DFT results

ωB97X-D3(BJ) run on gaseous PdCl2(PMe3)⁻, doublet, anion of: dichloro(trimethylphosphine)palladium finished: minimum center–ligand bond length r(Pd–Cl) = 2.396 Å, maximum Pd–Cl distance (central atom to ligand) = 2.418 Å, Pd-P internuclear distance = 2.252 Å, ∠Cl–Pd–Cl = 161 degrees, smallest angle subtended at palladium by its chlorine and phosphorus neighbours = 94 degrees, largest ∠Cl–Pd–P = 105 degrees